Computed values

We ran DFT (r2SCAN) on the P-4m2 phase of Si3Ge with beryllium substituted for 2.08% of its silicon atoms (7.5×10²⁰ dopants per cm³) (ordered alloy, periodic array of neutral dopants, site beside 2 Si and 2 Ge, at the undoped r2SCAN lattice, a competing form, moved to the site beside 4 Si, site symmetry -42m) (remark: not checked against measurements) and found that its relative energy with respect to the preferred configuration with site symmetry mm2 is 0.19 eV, its mean radius R_1 of the first coordination shell of Be is 2.231 Å and its off-centre displacement of beryllium is 0.00 Å. When chlorine-doped InAs (F-43m) with a dopant concentration of 5.6×10²⁰ atoms/cm³ (3.12% of the arsenic replaced) (periodic array of neutral dopants, at the undoped r2SCAN+rVV10 lattice, second-lowest competing form, site symmetry -43m) is calculated with DFT (r2SCAN) (remark: not checked against measurements), the relative energy with respect to the preferred configuration with site symmetry mm2 is 0.57 eV, the mean radius R_1 of the first coordination shell of Cl is 2.817 Å and the off-centre displacement of chlorine is 0.00 Å.